Formula  Symmetry  System  Method  Remark  E(+1/-1) - E_VBM [eV]  E_CBM - E(+1/-1) [eV]
SnMg2SiAs4  I-4, no. 82  interstitial hydrogen (H_i)  r²SCAN+rVV10 with HSE06 band edges  further charges may be stable  1.09  0.80